DFT results

hybrid DFT (HSE06) gives the (10-10) surface of Al3PdZr2 in P63/mmc (13.9 Å film) (remark: doubtful: it includes the strain energy of another functional's geometry) a surface energy of 1.8 J/m².
HSE12s predicts that the (010) surface of TiHf2N in Immm (10.2 Å film) (remark: doubtful: it includes the strain energy of another functional's geometry) has a surface energy of 2.1 J/m².
DFT (r2SCAN) gives the (110) surface of Ni4TiMg3 in P4/mmm (10.5 Å film) a surface energy of 1.5 J/m².
DFT (r2SCAN) predicts that the (101) surface of Rb2TeCl6 in I4/m (17.7 Å film) has a surface energy of 0.1 J/m².
HISS predicts that the (110) surface of Pd4Cr in I4/m (12.9 Å film) (remark: not the ground state; doubtful: it includes the strain energy of another functional's geometry) has a surface energy of 1.5 J/m².
hybrid DFT (HSE06) predicts that the (010) surface of ZnZr2Si in Amm2 (7.6 Å film) (remark: doubtful: it includes the strain energy of another functional's geometry) has a surface energy of 2.2 J/m².
SevenNet-l3i5 (machine-learned potential) predicts that the (010) surface of BiLuO4 in C2/c (5.5 Å film) has a surface energy of 1.2 J/m².
DFT-PBEsol predicts that the (110) surface of Al2Ir3Mo in P4/mmm (6.1 Å film) has a surface energy of 2.8 J/m².
rVV10 gives the (001) surface of Bi3Te2Se2 in C2/m (14.8 Å film) (remark: doubtful: it includes the strain energy of another functional's geometry) a surface energy of 0.3 J/m².
hybrid DFT (HSE06) predicts that the (100) surface of CuZrGeAs in P4/nmm (9.2 Å film) (remark: doubtful: it includes the strain energy of another functional's geometry) has a surface energy of 1.7 J/m².
DFT (r2SCAN) predicts that the (110) surface of La2ZnIn in P4/mmm (8.0 Å film) has a surface energy of 0.8 J/m².
MACE-MPA-0 (machine-learned potential) gives the (010) surface of Ga5AgCa6 in Cmmm (15.3 Å film) (remark: doubtful: the cells may differ in a second way, such as a distortion that only some of them made, so their differences needn't come from the stated change) a surface energy of 0.6 J/m².